Computed values

| Compound | Symmetry | Theory | Density of states within about 0.2 eV of the Fermi level [states/eV per atom] | Shear modulus (Hill average) [GPa] | Young's modulus (Hill average) [GPa] | Elastic constant C11 [GPa] | Elastic constant C12 [GPa] | Elastic constant C13 [GPa] |
|---|---|---|---|---|---|---|---|---|
| AgLa₂Y | P4/mmm | DFT (PBEsol) | 1.120 | 17.39 | 45.73 | 84.67 | 13.61 | 29.46 |